DFT results

Calculations on an Au adatom on Cu(110) with r2SCAN+rVV10 (remark: this method missed its lab check on barriers) yield a hopping diffusion barrier in the easiest direction of 0.410 eV, a hopping diffusion barrier in the second easiest direction of 1.158 eV and a barrier for exchange with a surface atom of 0.359 eV.